Calculated properties

According to DFT-r2SCAN, the Li-Mg-Al compound Li$_2$Mg$_6$Al in Fmmm, orthorhombic has a bulk modulus of 37 GPa.

At the DFT-r2SCAN level, kesterite ZnAg$_2$SiS$_4$ shows a shear modulus of 19 GPa and a Young's modulus of 53 GPa.